Simulation summary

HISS gives a Si dangling bond (backed by three Si, a centre of the Pb family) near the interface of SiO2 on Si0.75Ge0.25(110) strained to Si (1.0 Å into the Si0.75Ge0.25 from interface 1) (remark: one site in one model; the same calculation in HSE06 failed its lab check on Si and SiC) a 0/-1 trap level above the Si0.75Ge0.25 valence band edge of 0.97 eV.
HSE06 gives H_i near the HfO2/SiO2/Si0.75Ge0.25(001) interface (Si0.75Ge0.25 strained to Si) (1.6 Å into the amorphous SiO2 from interface 1, the upper (001) face of Si0.75Ge0.25 against SiO2, bonded to 1 O at charge +1, bonded to 1 Si at charge -1) (remark: one site in one model; one charge is only metastable; a lower state of another sort isn't counted; its depth differs with its charge; this method missed its lab check) a +1/-1 trap level above the Si0.75Ge0.25 valence band edge of -0.09 eV, an energy from the +1/-1 defect transition level up to the Si0.75Ge0.25 CBM of 1.00 eV, a (+1/-1) charge transition level above the VBM of amorphous SiO2 of 4.01 eV, a conduction band minimum of amorphous SiO2 minus the (+1/-1) charge transition level of 3.46 eV, a (+1/-1) charge transition level above the VBM of amorphous HfO2 of 3.36 eV and a conduction band minimum of amorphous HfO2 minus the (+1/-1) charge transition level of 2.19 eV.